Calculations on In2Ga2BAs5 (I-4m2, No. 119) (+3% uniaxial strain along [110]) with GFN1-xTB (tight binding) yield a volume of 23 Å³ per atom.

With hybrid DFT (HSE06), we obtain for Ca2Al2S5 (Ima2, No. 46) a lowest optical phonon at the zone centre (negative if imaginary) of 27.54 cm⁻¹.

Calculations on MoFe3Si2 (P4/mmm, No. 123) (+1.6% uniaxial strain along [001], other dimensions held) with DFT (r2SCAN) yield a density of states within about 0.2 eV of the Fermi level of 0.485 states/eV per atom, an energy relative to the unstrained cell of 4.054 meV/atom and a uniaxial stress, positive in tension of 6.980 GPa.

Calculations on Ag2MgGeSe2Te2 (C2) with SevenNet-0 (machine-learned potential) yield a bulk modulus of 40 GPa.